- AlSb (F-43m) with Sn on 1.56% of the Al sites (2.7×10²⁰ cm⁻³), periodic array of neutral dopants, at the undoped r2SCAN+rVV10 lattice, no spin-orbit coupling: LAK on r²SCAN geometries (remark: not checked against measurements) computed center of gravity of the majority-spin in-gap impurity band relative to the valence-band maximum 1.45 eV, computed energy of the in-gap impurity band bottom in the majority-spin channel with respect to the valence band edge 1.18 eV, computed height of the majority-spin in-gap dopant band top above the VB edge 1.52 eV, fractional occupation of the majority-spin impurity band in the band gap 87 %, Sn site-projected character of the majority-spin impurity band (IB) within the bandgap 20 %, projection of the spin-up (majority) in-gap impurity band onto the atoms adjacent to Sn 48 %